formula; symmetry; functional; remark; ΔEf [eV atom⁻¹]; experiment
monoclinic KAgAlF6; C2; DFT-LDA; -; -2.72; -
tetragonal NiCo2Al3; P4/mmm; GGA-PBEsol; -; -0.63; -
triclinic RbGaF3; P-1; PBEsol+D3(BJ); doubtful: it includes the strain energy of another functional's geometry; -2.56; -
ZrTi3Au4; P4mm; GGA-PBEsol; -; -0.48; -
trigonal CsRbLiAlH6; P3m1; mBEEF; -; -0.38; -
hexagonal ScPt2Ga; P63/mmc; r²SCAN+D3(BJ)-ATM; -; -1.12; -
cubic CaAl2O4 (monocalcium aluminate); Fd-3m; DFT-LDA; doubtful: it includes the strain energy of another functional's geometry; -3.31; CaAl2O4 (P21/c): formation enthalpy = -2326.3 kJ/mol, or -3.4444 eV/atom (298.15 K)
orthorhombic LaWO4; Cmmm; RPA@r²SCAN; doubtful: it includes the strain energy of another functional's geometry; -2.57; -
orthorhombic Li2SnSe3; Imm2; LAK; -; -0.95; -
orthorhombic Mg2PtO4; Cmmm; r²SCAN; -; -2.03; -
trigonal ordered HgS0.5Se0.5; P3m1; SCAN+rVV10; -; -0.17; -
NaAg3ZrTe4; P-43m; r²SCAN+rVV10; -; -0.56; -
orthorhombic Ti4CN3; Cmmm; DFT-LDA; doubtful: it includes the strain energy of another functional's geometry; -1.91; -
orthorhombic ordered Ga0.5In0.5N; Pmn21; PET-MAD-S 1.6 (machine-learned potential); -; -0.35; -
cubic Cs2SrMnI6; Fm-3m; GGA-PBEsol; -; -1.41; -
rhombohedral VFeO3; R3c; HSE; -; -2.20; -